SrCaMgH6 (P3m1), 1 + 1 superlattice; DFT (r2SCAN); E_form -0.51 eV/atom
HfTiRhAu3 (#99), 2:2 superlattice; DFT (PBEsol); E_form -0.61 eV/atom
Ba2PtCuBiSb (#187), 1:1 superlattice; PET-MAD-S 1.6 (machine-learned potential); c44 25.15 GPa; highest zone-center phonon frequency of the computed cell 161.8 cm-1; Poisson's ratio (Hill) 0.304; longitudinal wave speed c_L in a polycrystal 3.265 km/s; isotropic aggregate V_S 1.731 km/s; θ_D from elastic constants 185.0 K
Zr2PdAuGa2 (#187), 1:1 superlattice; vdW-DF-cx; cell volume per atom 17.4 Å^3/atom
LiPd2 (#227); DFT (PBEsol); cell volume per atom 16.1 Å^3/atom
Hf2V4AsP (#38), 1:1 superlattice; PET-MAD-S 1.6 (machine-learned potential); bulk modulus 156 GPa
RbKNb2O6 (Amm2), 1 + 1 superlattice; hybrid DFT (HSE06); D_calc 5.056 g/cm^3; average nearest-neighbor distance ⟨d_NN⟩ 2.057 Å; unit-cell parameter a 7.901 Å; lattice constant b 5.793 Å; unit cell dimension c 5.833 Å; K–neighbour distance averaged over the 12 closest atoms 2.856 Å
Zr2Fe3W (#166); DFT (r2SCAN); D_calc 9.348 g/cm^3; average nearest-neighbor distance ⟨d_NN⟩ 2.701 Å; unit-cell parameter a 5.104 Å; unit cell dimension c 12.61 Å; Fe–neighbour distance averaged over the 6 closest atoms 2.557 Å
CeSeCl (#129); WC; net magnetization 0.32 μB per atom
NaAgCu2Zr2S6 (#38), 1:1 superlattice; MS2; theoretical E_gap 0.76 eV
Gd2Ni2SnGe (#187), 1:1 superlattice; DFT (PBEsol); D_calc 8.986 g/cm^3; average nearest-neighbor distance ⟨d_NN⟩ 2.673 Å; unit-cell parameter a 4.332 Å; unit cell dimension c 7.088 Å; Ge–neighbour distance averaged over the 3 closest atoms 2.501 Å; Sn–neighbour distance averaged over the 3 closest atoms 2.501 Å
SrPt2SnSi (#129); PET-MAD-S 1.6 (machine-learned potential); cell volume per atom 20.5 Å^3/atom